First-principles data

At the r2SCAN+U level, triclinic Ca3CeNaO13V3 (space group P-1) shows an elastic shear modulus of 36 GPa and an E-modulus of 95 GPa. According to r²SCAN, trigonal Hf16N30Y13 (space group P-3m1) has an elastic shear modulus of 150 GPa and an E-modulus of 368 GPa. At the r²SCAN level, NaBi (space group P4/mmm) shows an elastic shear modulus of 15 GPa and an E-modulus of 39 GPa. At the r2SCAN+rVV10 level, SrBi2O4 (space group C2/m) shows an elastic shear modulus of 21 GPa and an E-modulus of 51 GPa. At the r²SCAN level, cubic AlBF6 (space group Fm-3m) shows an elastic shear modulus of 79 GPa and an E-modulus of 204 GPa. At the r²SCAN level, orthorhombic Fe3NiZr2 (space group Pmma) shows an elastic shear modulus of 75 GPa and an E-modulus of 191 GPa. At the r²SCAN level, monoclinic SSeTa8 (space group P2_1/m) shows an elastic shear modulus of 47 GPa and an E-modulus of 125 GPa. According to r²SCAN, monoclinic Ag3LaO6 (space group P2_1/m) has an elastic shear modulus of 37 GPa and an E-modulus of 98 GPa. At the r2SCAN+U level, orthorhombic CrFeLi2O4 (space group Imma) shows an elastic shear modulus of 87 GPa and an E-modulus of 216 GPa. At the r²SCAN level, orthorhombic BNTa2 (space group Cmcm) shows an elastic shear modulus of 197 GPa and an E-modulus of 492 GPa. At the PBEsol level, Zr4Ni7Si8 (space group P-42m) shows an elastic shear modulus of 83 GPa and an E-modulus of 215 GPa. At the r2SCAN+U level, monoclinic O12W3Y2 (space group C2/c) shows an elastic shear modulus of 39 GPa and an E-modulus of 100 GPa.